Computed values

* rhombohedral ZnPdO3 [R-3, rhombohedral]: r2SCAN+SOC valence-band spin-splitting energy 0.00 meV, valence-band spin-splitting constant 0.00 eV Å, spin-orbit-induced spin splitting in the conduction band 0.00 meV, conduction-band spin-splitting coefficient α 0.00 eV Å
* orthorhombic Sc6AgZn5 [Cmmm, orthorhombic]: r2SCAN Im ε_inter at ħω = 3 eV 10, Im ε_inter at ħω = 5 eV 7.2
* monoclinic BiZnF5 [C2/c, monoclinic]: r2SCAN shifted to the HSE06 gap+SOC energy at which direct absorption first reaches 1 per micrometre 4.79 eV, calculated E_onset − Eg 0.03 eV, energy at which direct absorption first reaches 10 per micrometre 4.95 eV, direct absorption coefficient at 589 nm 0.00 per μm, ideal solar conversion efficiency of a 0.5 micron thick PV cell without phonon-assisted absorption 0.0 %
* orthorhombic BaCuBi2 [Cmcm, orthorhombic]: r2SCAN+rVV10 CIE 1976 lightness 71, CIELAB a* 3, b* -1, chroma C* 3
* K3GaTe3 [P21/c]: r2SCAN+rVV10 shifted to the HSE06 gap calculated E_onset − Eg 0.28 eV, energy at which direct absorption first reaches 10 per micrometre 3.08 eV, direct absorption coefficient at 589 nm 0.00 per μm, ideal solar conversion efficiency of a 0.5 micron thick PV cell without phonon-assisted absorption 9.6 %
* tetragonal ThRhGeH [P4/nmm, tetragonal]: r2SCAN closest Th–H contact distance 2.45 Å, closest Rh–Ge contact distance 2.51 Å
* monoclinic Tl3Mg2US6 [C2/m, monoclinic]: r2SCAN maximum integrated spin magnetization within an atomic sphere 1.23 Bohr magnetons
* trigonal CsTlHgCl6 [P312, trigonal]: r2SCAN+rVV10 calculated Eg^dir 2.57 eV, bandgap calculated with spin–orbit coupling (SOC) 2.53 eV
* rhombohedral Gd2O3 [R-3c, rhombohedral]: r2SCAN shifted to the HSE06 gap RI at 589 nm (polarization ⊥ c) 2.04, nc(589 nm) 1.99 [expt.: Gd2O3 (C, Ia-3): refractive index 1.977 (at 589 nm)]
* tetragonal Ca2In9Ga [P4/mmm, tetragonal]: r2SCAN hyperbolic bandwidth 0.00 eV, ⟨ε2^inter⟩ (800–2500 nm) 92
* hexagonal ErNiP [P63/mmc, hexagonal]: r2SCAN Im ε_inter at ħω = 3 eV 6.1, Im ε_inter at ħω = 5 eV 8.8
* orthorhombic Ni8Ge2B3 [Pmmn, orthorhombic]: r2SCAN CIE 1976 lightness 80, CIELAB a* -1, b* 8, chroma C* 8
* Ti6GaC4 [Cmcm]: r2SCAN Im ε_inter at ħω = 0.5 eV 29, Im ε_inter at ħω = 0.75 eV 30, Im ε_inter at ħω = 1 eV 21, Im ε_inter at ħω = 1.25 eV 23, Im ε_inter at ħω = 1.5 eV 20, Im ε_inter at ħω = 2 eV 19
* monoclinic La4InBi [C2/c, monoclinic]: r2SCAN elastic constant C11 71.7 GPa, elastic constant C12 19.7 GPa, elastic constant C13 24.1 GPa, elastic constant C22 74.1 GPa, elastic constant C23 25.8 GPa, elastic constant C33 52.9 GPa
* tetragonal Sr2RhPd3Sn4 [P-4m2, tetragonal]: r2SCAN occupation n_5p per Sn atom 2.9, mean energy of the filled tin 5p states measured from the Fermi level -2.84 eV
* orthorhombic C5H5Br2N3 [Pbcn, orthorhombic]: HSE06 calculated Eg^dir 3.68 eV, bandgap calculated with spin–orbit coupling (SOC) 3.64 eV